Calculated properties

Q: What does r²SCAN+rVV10 give for Ba6As3Br2Cl (P-3m1)?
A: The m*_DOS (electrons) is 1.1 mₑ, the NC (300 K) is 2.9e+19 cm⁻³, the energy separation between the two lowest conduction bands is 0.15 eV, the effective mass of a hole (m*h) is 3.3 mₑ, the hole DOS mass mdh is 10 mₑ and the effective density of states in the valence band at 300 K is 8.4e+20 cm⁻³.

Q: What does DFT (r2SCAN) give for monoclinic La2NSeF (C2/m, no. 12)?
A: The m*_DOS (electrons) is 1.6 mₑ, the NC (300 K) is 5e+19 cm⁻³, the energy separation between the two lowest conduction bands is 0.68 eV, the effective mass of a hole (m*h) is 2.4 mₑ, the hole DOS mass mdh is 5.3 mₑ and the effective density of states in the valence band at 300 K is 3.1e+20 cm⁻³.

Task: estimate the DFT (r2SCAN) result for orthorhombic Al2Ga2Sb2O9 (Pbam, no. 55).
Answer: m*_DOS (electrons) 0.70 mₑ, NC (300 K) 1.5e+19 cm⁻³, energy separation between the two lowest conduction bands 0.88 eV, effective mass of a hole (m*h) 3.3 mₑ, hole DOS mass mdh 4.5 mₑ and effective density of states in the valence band at 300 K 2.4e+20 cm⁻³

When ZnS (phase not stated) is measured, the hole mass is 0.58 m_e.
Task: estimate the DFT (r2SCAN) result for trigonal ZnS (P3m1, no. 156).
Answer: m*_DOS (electrons) 0.20 mₑ, NC (300 K) 2.3e+18 cm⁻³, energy separation between the two lowest conduction bands 0.47 eV, effective mass of a hole (m*h) 1.2 mₑ, hole DOS mass mdh 1.8 mₑ and effective density of states in the valence band at 300 K 6e+19 cm⁻³

Q: What does r²SCAN+U give for orthorhombic MnCaNaO4 (Cmcm, no. 63)?
A: The m*_DOS (electrons) is 11 mₑ, the NC (300 K) is 9.7e+20 cm⁻³, the energy offset of the next same-spin conduction band is 0.14 eV, the effective mass of a hole (m*h) is 9.9 mₑ, the hole DOS mass mdh is 10 mₑ and the effective density of states in the valence band at 300 K is 8.2e+20 cm⁻³.

Q: What does r²SCAN+rVV10 give for orthorhombic K2Te3 (Pnma, no. 62)?
A: The m*_DOS (electrons) is 1.1 mₑ, the NC (300 K) is 2.9e+19 cm⁻³, the energy separation between the two lowest conduction bands is 0.00 eV, the effective mass of a hole (m*h) is 1.4 mₑ, the hole DOS mass mdh is 2.5 mₑ and the effective density of states in the valence band at 300 K is 9.7e+19 cm⁻³.

Task: estimate the DFT (r2SCAN) result for rhombohedral PbCsF3.
Answer: m*_DOS (electrons) 2.1 mₑ, NC (300 K) 7.4e+19 cm⁻³, energy separation between the two lowest conduction bands 0.00 eV, effective mass of a hole (m*h) 0.72 mₑ, hole DOS mass mdh 0.70 mₑ and effective density of states in the valence band at 300 K 1.5e+19 cm⁻³

Task: estimate the r²SCAN+rVV10 result for triclinic C8H14AgNO5S (P-1, no. 2).
Answer: m*_DOS (electrons) 6.5 mₑ, NC (300 K) 4.2e+20 cm⁻³, energy separation between the two lowest conduction bands 0.03 eV, effective mass of a hole (m*h) 2.7 mₑ, hole DOS mass mdh 3.8 mₑ and effective density of states in the valence band at 300 K 1.8e+20 cm⁻³

Q: What does r²SCAN+rVV10 give for triclinic AgBr4Cl (P-1, no. 2)?
A: The m*_DOS (electrons) is 4.3 mₑ, the NC (300 K) is 2.2e+20 cm⁻³, the energy separation between the two lowest conduction bands is 0.00 eV, the effective mass of a hole (m*h) is 2.1 mₑ, the hole DOS mass mdh is 5.6 mₑ and the effective density of states in the valence band at 300 K is 3.3e+20 cm⁻³.

Task: estimate the DFT (r2SCAN) result for triclinic SnTi4O10 (P-1, no. 2).
Answer: m*_DOS (electrons) 2.0 mₑ, NC (300 K) 7e+19 cm⁻³, energy separation between the two lowest conduction bands 0.07 eV, effective mass of a hole (m*h) 2.0 mₑ, hole DOS mass mdh 2.0 mₑ and effective density of states in the valence band at 300 K 7e+19 cm⁻³

Q: What does r²SCAN+rVV10 give for cubic TiAu3LiTe4 (P-43m, no. 215)?
A: The m*_DOS (electrons) is 12 mₑ, the NC (300 K) is 1e+21 cm⁻³, the energy separation between the two lowest conduction bands is 0.02 eV, the effective mass of a hole (m*h) is 0.46 mₑ, the hole DOS mass mdh is 0.93 mₑ and the effective density of states in the valence band at 300 K is 2.2e+19 cm⁻³.

Task: estimate the DFT (r2SCAN) result for ZnAuO2 (P-1).
Answer: m*_DOS (electrons) 0.88 mₑ, NC (300 K) 2.1e+19 cm⁻³, energy separation between the two lowest conduction bands 2.19 eV, effective mass of a hole (m*h) 0.75 mₑ, hole DOS mass mdh 1.2 mₑ and effective density of states in the valence band at 300 K 3.4e+19 cm⁻³